{"formula": "intermetallic Fe2PtNi", "sg": "I4/mmm, No. 139", "xc": "PBEsol", "magnetization M [Bohr magnetons per atom]": 1.6}
{"formula": "Sr2CaRu3O9", "sg": "Cmmm", "xc": "LDA", "magnetization M [Bohr magnetons per atom]": 0.1}
{"formula": "scandium bismuth iron oxide (ScBiFe2O6)", "sg": "R3, No. 146", "case": "AFM stacking of FM (0001) layers", "xc": "PBEsol", "magnetization M [Bohr magnetons per atom]": 0.0}
{"formula": "rhenium molybdenum selenide (ReMoSe4)", "sg": "P-6m2, No. 187", "xc": "PBE", "magnetization M [Bohr magnetons per atom]": 0.1}
{"formula": "HfMnGe", "sg": "P-62m", "case": "+1.5% uniaxial strain along [0001], other dimensions held", "xc": "vdW-DF-cx", "magnetization M [Bohr magnetons per atom]": 0.7}
{"formula": "Cu2Sc3GaO8", "sg": "R-3m", "case": "-1.5% biaxial strain in the (11-20) plane", "xc": "PBE", "magnetization M [Bohr magnetons per atom]": 0.1}
{"formula": "Rb2Cr2Sb2O7", "sg": "C2/m", "xc": "r2SCAN", "magnetization M [Bohr magnetons per atom]": 0.0}
{"formula": "Mn3InC", "sg": "Pm-3m", "xc": "PBE", "magnetization M [Bohr magnetons per atom]": 1.2}
{"formula": "intermetallic Fe2Pt", "sg": "R32, No. 155", "xc": "WC", "magnetization M [Bohr magnetons per atom]": 1.9}
{"formula": "rhenium manganese indium carbide (Re3Mn3In2C2)", "sg": "P4mm, No. 99", "case": "(110)-plane biaxial strain: +0.5%", "xc": "PBEsol", "remark": "not the ground state", "magnetization M [Bohr magnetons per atom]": 0.7}
{"formula": "L12 PtNi3", "sg": "Pm-3m, No. 221", "xc": "PBE", "magnetization M [Bohr magnetons per atom]": 0.6, "expt.": "saturation moment per atom 0.415 μB (Cu3Au type, 0 K, ordered state)"}
{"formula": "Cr2F5 (dichromium pentafluoride)", "sg": "C2/c, No. 15", "case": "uniaxially strained by -1.5% along [010]", "xc": "revPBE", "magnetization M [Bohr magnetons per atom]": 1.0}
{"formula": "intermetallic CaMnCo10", "sg": "P6/mmm, No. 191", "xc": "PBE", "magnetization M [Bohr magnetons per atom]": 1.7}
{"formula": "Ca2RuO4 (dicalcium ruthenate)", "sg": "Cmce, No. 64", "xc": "SCAN", "remark": "doubtful: the run may have ended in a false, metastable or unconverged electronic or spin state", "magnetization M [Bohr magnetons per atom]": 0.0}
{"formula": "ReVS2Se2", "sg": "P-6m2, No. 187", "xc": "LDA", "magnetization M [Bohr magnetons per atom]": 0.0}
{"formula": "MnS", "sg": "R-3m", "case": "-1.2% biaxial strain in the (0001) plane", "xc": "LDA", "magnetization M [Bohr magnetons per atom]": 0.0}
{"formula": "RbPCrO4", "sg": "Pna21, No. 33", "xc": "PBE+U", "magnetization M [Bohr magnetons per atom]": 0.0}
{"formula": "Fe", "sg": "I4/mmm", "case": "-1% biaxial strain in the (001) plane", "xc": "PBE", "magnetization M [Bohr magnetons per atom]": 0.0, "expt.": "Fe (bct, I4/mmm): saturation moment per atom 2.2 μB (40 K, 0.8 nm film on MgO(001), Au capped, polarised neutron reflection)"}
{"formula": "VS2", "case": "sheet", "xc": "HSEsol", "magnetization M [Bohr magnetons per atom]": 0.3}
{"formula": "Cr3RuAs4", "sg": "P2/m", "xc": "rev-vdW-DF2", "magnetization M [Bohr magnetons per atom]": 0.9}
{"formula": "CdMnPI", "sg": "P3m1, No. 156", "xc": "PBEsol", "magnetization M [Bohr magnetons per atom]": 1.0}
{"formula": "hafnium niobium vanadium oxide (Hf2NbVO8)", "sg": "Cmm2, No. 35", "xc": "PBEsol", "magnetization M [Bohr magnetons per atom]": 0.2}
{"formula": "NbCrCSi", "sg": "R3m, No. 160", "xc": "PBE", "magnetization M [Bohr magnetons per atom]": 0.2}
{"formula": "cobalt nickel boride (Co3Ni5B4)", "sg": "Amm2, No. 38", "case": "(001)-plane biaxial strain: -2%", "xc": "PBE", "magnetization M [Bohr magnetons per atom]": 0.2}
{"formula": "intermetallic CoNi2Cu2", "sg": "R-3m, No. 166", "case": "(0001)-plane biaxial strain: -1.5%", "xc": "PBEsol", "magnetization M [Bohr magnetons per atom]": 0.5}
{"formula": "Mn3Co6Zn2Sb", "sg": "P-3m1", "xc": "PBEsol", "magnetization M [Bohr magnetons per atom]": 1.1}
{"formula": "Heusler AlFe2Mn", "sg": "Fm-3m, No. 225", "xc": "r2SCAN", "remark": "not the ground state", "magnetization M [Bohr magnetons per atom]": 1.6, "expt.": "saturation moment per atom 0.395 μB (L2_1)"}
{"formula": "melilite-type V2CoK2O7", "xc": "r2SCAN", "magnetization M [Bohr magnetons per atom]": 0.2}
{"formula": "intermetallic Zr6Fe7Ga16", "sg": "I4/mmm, No. 139", "xc": "PBE", "magnetization M [Bohr magnetons per atom]": 0.1}
{"formula": "FeTe (ferrous telluride)", "sg": "Fm-3m, No. 225", "xc": "LDA", "remark": "not the ground state", "magnetization M [Bohr magnetons per atom]": 1.2}
{"formula": "chromium tin oxide (Cr2SnO6)", "sg": "Aea2, No. 41", "xc": "r2SCAN", "magnetization M [Bohr magnetons per atom]": 0.4}
{"formula": "intermetallic CoPd", "sg": "P-3m1, No. 164", "xc": "LDA", "magnetization M [Bohr magnetons per atom]": 1.0, "expt.": "CoPd (phase not stated): saturation moment per atom 1.16 μB"}